DFT results

Calculations on GaAl3BAs5 [Imm2, No. 44] with EV93 yield a hole mass (harmonic mean over directions) of 0.246 m_e.